Calculated properties

Within PET-OMat-S (machine-learned potential), Ru₂CoCu [P6̄m2] is found to have a ΔE_f of 0.21 eV/atom.
Ta₃V₂C₅ [I4/mmm] was studied in HSE06 (remark: doubtful: it includes the strain energy of another functional's geometry), where its ΔE_f equals -0.61 eV/atom.
Ti2Pt2AlSb [I-42d] was studied in PBEsol, where its ΔE_f equals -0.87 eV/atom.
ZrMn₆AlInSn₄ [P6̄m2] was studied in PBEsol, where its ΔE_f equals -0.15 eV/atom.
SrMn₂F₆ [P3̄1m] was studied in r²SCAN, where its ΔE_f equals -3.32 eV/atom.
K2SrZn2SeS3 [Cm] was studied in PBEsol+D3(BJ) (remark: doubtful: it includes the strain energy of another functional's geometry), where its ΔE_f equals -1.39 eV/atom.
Within PBEsol, TaMnNiRh₅ [Pmmm] is found to have a ΔE_f of -0.32 eV/atom.
Zr₂VCoCu₂ [C2/m] was studied in r²SCAN, where its ΔE_f equals -0.08 eV/atom.
Sc₃PTe [P2₁/m] was studied in LDA (remark: doubtful: it includes the strain energy of another functional's geometry), where its ΔE_f equals -1.21 eV/atom.
Within TM, HfZrSn [P-62m] (remark: doubtful: it includes the strain energy of another functional's geometry) is found to have a ΔE_f of -0.56 eV/atom.
LaSO [Cmce] was studied in vdW-DF2 (remark: doubtful: it includes the strain energy of another functional's geometry), where its ΔE_f equals -2.93 eV/atom.
A 2D sheet of CdI₂ [P3̄m1] (layer number N = 1) was studied in mBEEF (remark: doubtful: it includes the strain energy of another functional's geometry), where its ΔE_f equals -0.73 eV/atom.
Lu2Si2O7 [P43212] was studied in r²SCAN, where its ΔE_f equals -3.48 eV/atom.
La₄Al₂O [I4/mmm] was studied in HSE06, where its ΔE_f equals -1.03 eV/atom.
Within PET-OMat-S (machine-learned potential), Ti6Pt7Al16 [Fm-3m] is found to have a ΔE_f of -0.82 eV/atom.
Pt₅AgZn₆ [Cmmm] was studied in PBEsol, where its ΔE_f equals -0.49 eV/atom.
Within PBEsol, CdZn₂Se₂Te [P3m1] is found to have a ΔE_f of -0.53 eV/atom.
Within AM05, TaTiNi₁₀ [C2/m] (remark: doubtful: it includes the strain energy of another functional's geometry) is found to have a ΔE_f of -0.28 eV/atom.
Within SG4, Sc₈Se₃S₃ [C2/m] (remark: doubtful: it includes the strain energy of another functional's geometry) is found to have a ΔE_f of -1.52 eV/atom.
Within MS1, Rb5AgAs2 [R-3m] (remark: doubtful: it includes the strain energy of another functional's geometry) is found to have a ΔE_f of -0.35 eV/atom.
Within PET-OMat-S (machine-learned potential), Bi₃SbS₂Se₂Te₂ [Pm] (remark: doubtful: it includes the strain energy of another functional's geometry) is found to have a ΔE_f of -0.27 eV/atom.
Ti₂CoNiSi₂ [Pmc2₁] was studied in r²SCAN+rVV10 (remark: doubtful: it includes the strain energy of another functional's geometry), where its ΔE_f equals -0.82 eV/atom.
Sr₅Mg₄Zn [P4/mmm] was studied in MACE-MPA-0 (machine-learned potential), where its ΔE_f equals -0.08 eV/atom.
YCuP [P-6m2] was studied in WC (remark: doubtful: it includes the strain energy of another functional's geometry), where its ΔE_f equals -1.09 eV/atom.